DFT results

[HSE06] monoclinic CaBiS2Cl (C2/m), (100) facet, 13.2 Å thick film: IP = 5.92 eV
[N12] Fe4Co3PtNi2 (Amm2), neutral Pt vacancy, 50-atom cell: density of states within about 0.4 eV of the Fermi energy = 1.152 states/eV per atom, spin polarization near the Fermi level = -34.84 %, total magnetic moment per cell = 80.94 μ_B, maximum site-projected spin moment = 2.635 μ_B
[SCAN+rVV10] trigonal MnSeTe (P3m1), two-dimensional structure, layer count 1 (remark: doubtful): work function Φ = 4.75 eV
[r2SCAN] tetragonal CaCu2Zn2 (I4/mmm), (100) facet, 4.1 Å thick film: work function Φ = 3.57 eV
[PBEsol] trigonal BaSrAl4O8 (P-31m), neutral Ba_i center, 42-atom supercell, referenced to the pure elements: energy of formation = 5.07 eV
[r2SCAN] CoPTe (P213): reciprocal of the direction-averaged inverse hole effective mass = 0.335 m0
[r²SCAN+D3(BJ)] H3CdSI3 (P1), sheet, 1 layer (remark: doubtful): electron affinity χ = 2.74 eV
[r2SCAN] In3AlAs2Sb2 (Amm2), neutral F interstitial, 32-atom cell: max. displacement of host atoms = 0.478 Å
[r2SCAN] triclinic Sn6CGe5 (P1), In_Sn center (site 6 of 6), 1 in every 12 substituted: density of states within about 0.4 eV of the Fermi energy = 0.156 states/eV per atom
[PBEsol] orthorhombic HfZr3N4O2 (Amm2) (remark: doubtful: it relaxed to a cell whose proportions differ from the given one's by over 8%): atomic volume = 17.4 Å³/atom
[PBEsol+DMFT] orthorhombic CrPdAs (Pnma), (001) facet, 11.3 Å thick film: calculated electronic band gap = 0.00 eV
[PET-OMat-S+D3(BJ) (machine-learned potential)] Mg3WO6 (P21/c), (010) surface, 10.6 Å film: E_surf = 1.63 J/m2
[vdW-DF-C09] MgZr2Au3, (101) slab, film thickness ca. 12 Å, Miller indices {301} in the underlying tetragonal lattice, Hg substitution at the outermost Au positions: work function Φ = 3.24 eV
[r²SCAN+D3(BJ)] rhombohedral TaS2H (R3m): lattice constant a = 3.324 Å, lattice parameter c = 18.84 Å
[PBEsol+DMFT] FeCo2Ga (Fm-3m): largest long-lived d-shell local moment in the paramagnetic state = 2.582 μ_B, instantaneous d-shell moment (maximum over sites) = 2.788 μ_B
[r2SCAN] rhombohedral Ti6NbMoC4 (R3m), Hf_Ti center (site 1 of 2), 1 in every 12 substituted: ΔE_sub = 0.14 eV